We ran HSE06 ΔSCF on r2SCAN+rVV10 geometries on a surface Zn atom (bonded to 3 O, and to Cl of the adsorbate; 1.7 Å below the adsorbate-free surface's top heavy atom) beside intact adsorbed MoO2Cl2 on clean amorphous InGaZnO₄ (surface coverage 0.86 nm⁻²) (remark: its lab check passed, but had no case like this; one small patch, and a learned potential made the glass; partly dissociated, with a bond stretched by over 18%; its calibration, in a metal, may not carry over; at best metastable, as a reacted form is lower) and found that its Zn 2p3/2 XPS peak position on a binding-energy scale zeroed at the adsorbate-free surface's vacuum level and calibrated with one measured line is 1027.95 eV.